DFT-HSE06 run on orthorhombic perovskite ZnGeO3, Cd_Zn center, 1 in 8 (remark: doubtful: it includes the strain energy of another functional's geometry) finished: ΔE_sub = 1.11 eV
SevenNet-0 (machine-learned potential) run on lanthanum gold zinc silicide (LaAuZn2Si) (C2), Ge_Si center, 1 in 5 finished: ΔE_sub = 0.01 eV
DFT-HSE06 run on Hg2Zn2S3Te (Pm), P_S center (site 3 of 6), 1 in 12 (remark: doubtful) finished: ΔE_sub = 1.33 eV
r²SCAN+SOC run on Pt-Pd compound Pt7Pd (Fm-3m), Al_Pt center (next to 12 Pt), 1 in 28 finished: ΔE_sub = -2.81 eV
MACE-MPA-0 (machine-learned potential) run on tantalum titanium oxide (TaTi5O12) (C2/m), S_O center (site 2 of 5), 1 in 24 finished: ΔE_sub = 4.75 eV
SOGGA run on CdZn5SSe5 (P3m1), Ga_Zn center (site 1 of 5), 1 in 15 finished: ΔE_sub = 1.27 eV
DFT-PBEsol run on barium gallium silicide (Ba2Ga3Si) (Fmmm), Al_Si center, 1 in 4 finished: ΔE_sub = 0.59 eV
MACE-MPA-0 (machine-learned potential) run on In2NP (P3m1), S substituting for P (site 1 of 2), 1 in 8 finished: ΔE_sub = -0.76 eV
vdW-DF2 run on magnesium cadmium zinc oxide (Mg3Cd2Zn3O8) (Pm), In_Zn center (site 3 of 3), 1 in 6 (remark: doubtful: it includes the strain energy of another functional's geometry) finished: ΔE_sub = 0.45 eV
DFT-PBEsol run on Cd3ZnSe2Te2 (Pm), Cl_Se center (next to 3 Cd and 1 Zn), 1 in 8 finished: ΔE_sub = 0.64 eV
r²SCAN+rVV10 run on PdNi3GeSi3 (R3), Zn substituting for Pd, 1 in 4 finished: ΔE_sub = 2.12 eV
r²SCAN-L run on manganese tungsten nitride (MnWN2) (P6_3/mmc), Sb_W center, 1 in 8 (remark: doubtful: it includes the strain energy of another functional's geometry) finished: ΔE_sub = 5.46 eV
DFT-PBEsol run on A15 Mo3Ir, Bi_Mo center, 1 in 24 finished: ΔE_sub = 2.53 eV
DFT-HSE06 run on TiS2 (I41/amd), Ga substituting for Ti, 1 in 8 finished: ΔE_sub = 4.03 eV
r²SCAN+rVV10 run on wurtz-stannite Cu2ZnSiS4, Pt_Zn center, 1 in 4 finished: ΔE_sub = 2.65 eV
DFT-HSE06 run on molybdenum phosphide (MoP2) (Cmc2_1), Cd_Mo center, 1 in 12 (remark: doubtful: it includes the strain energy of another functional's geometry) finished: ΔE_sub = 4.81 eV